First-principles data

MoO2Cl2 (Cc), neutral Mo interstitial, 30-atom cell | r2SCAN | cell spin magnetic moment 2 μB
yttrium manganese iron silicide YMnFeSi₂ (I4̄m2, no. 119) | PET-OMat-S (machine-learned potential) (remark: without LO-TO splitting) | highest Γ-point phonon frequency 397 cm^-1
K₂SCl₆ (C2/m, no. 12) | r2SCAN | volume 26 Å³/atom
Al4B2As3Sb3 (Cm), Sn substituting for Sb (site 2 of 3), 1 in 9 | PBEsol (remark: doubtful: it relaxed to a cell whose proportions differ from the given one's by over 8%) | substitution energy 0.6 eV